Simulation summary

crystal & method & remark & hopping diffusion barrier in the easiest direction [eV] & hopping diffusion barrier in the second easiest direction [eV] & barrier for exchange with a surface atom [eV] \\
\hline
Si adatom on Mo(100) & DFT-PBEsol & the same calculation in r2SCAN+rVV10 missed its lab check on barriers & 1.568 & 2.098 & 1.895 \\